| Crystal | Symmetry | Case | Functional | Remark | Electron affinity [eV] |
|---|---|---|---|---|---|
| BeRbF$_{3}$(001) slab | P2$_{1}$2$_{1}$2$_{1}$ | 12.5 Å film | LDA | - | 1.12 |
| CdMn2Br6 | - | Se substituting for Br in a sheet, 1 in 24 | GAM | - | 5.87 |
| Al$_{2}$TeSe$_{4}$(100) slab | I4/m | 11.2 Å film | LDA | - | 4.98 |
| PdRbCsSe$_{2}$(010) slab | Imm2 | 11.4 Å film | PBEsol | - | 3.65 |
| Ca$_{2}$SrN$_{2}$(11$\bar{2}$0) slab | P$\bar{3}$m1 | 5.9 Å film | HSE06 | - | 2.11 |
| SrNiO3 | P63mc | (10-10) surface, 9.3 Å film | SOGGA | - | 2.84 |
| MnTeMoO$_{6}$ | - | sulfur substituting for oxygen (3-fold site) in a sheet, 1 in 24 | PBEsol | not the ground state; doubtful | 4.89 |
| Sn$_{4}$MgTe$_{5}$(11$\bar{2}$0) slab | R$\bar{3}$m | 8.8 Å film | PBEsol | - | 3.89 |
| Zn$_{4}$CdSe$_{4}$Te(100) slab | I$\bar{4}$m2 | 8.2 Å film | HSE06 | - | 3.56 |
| CdSnSCl2 | Cmcm, no. 63 | ultrathin sheet, 1-layer | TASK | - | 2.30 |
| CdNa$_{2}$STe(11$\bar{2}$0) slab | P3m1 | 6.8 Å film | LDA | - | 3.47 |
| SrCa2Te3 | Immm | (010) surface, 9.6 Å film | PBEsol | - | 2.89 |
| Si$_{2}$Se | Cmcm | freestanding sheet, 2 layers | mTASK | - | 4.05 |
| InTaO4 | C2/m | (001) surface, 19.9 Å film | r2SCAN+D3(BJ) | - | 5.50 |
| Y2MnAsO8 | I-4m2, no. 119 | (100) surface, 3.5 Å slab | HSE06 | - | 4.16 |
| bismuth(III) fluoride(100) slab | Cmcm | 9.5 Å film | r²SCAN | - | 2.09 |
| ScBN2 | P3m1 | (11-20) surface, 4.6 Å film | HLE17 | - | 2.70 |
| KBaSb | P63/mmc | (11-20) surface, 6.0 Å film | HSE06 | - | 2.14 |
| Cd$_{5}$SSe$_{2}$Te$_{2}$(010) slab | Cm | 4.4 Å film | HSE06 | - | 3.35 |
| AlNaSe$_{2}$(110) slab | I$\bar{4}$2d | 11.7 Å film | MVS | - | 2.15 |
| AsP | R$\bar{3}$m | freestanding sheet, 1 layer | HSE06+D3(BJ) | doubtful | 3.53 |
| CdKAs(100) slab | P4/nmm | 4.5 Å film | PBEsol | - | 2.13 |
| SnGe$_{4}$Si(010) slab | Cm | 8.2 Å film, hydrogen-capped | r²SCAN | - | 3.28 |
| tristrontium diarsenide(0001) slab | P$\bar{3}$m1 | 13.5 Å film | WC | - | 1.19 |